Computed values

zinc-blende Ge₀.₅Si₀.₅, substitutional lead on the germanium site (Pb_Ge), ordered structure, neutral charge state by HSE06 hybrid DFT → Pb–Si interatomic distance (4 closest Si neighbours) 2.57 Å, stretching force constant between lead and each of its 4 nearest silicon atoms 7.8 eV/Å²
3C-SiC (#216), substitutional lead on the carbon site (Pb_C), charge-neutral by HSE06 hybrid DFT → Pb–Si interatomic distance (4 closest Si neighbours) 2.29 Å, stretching force constant between lead and each of its 4 nearest silicon atoms 17.8 eV/Å²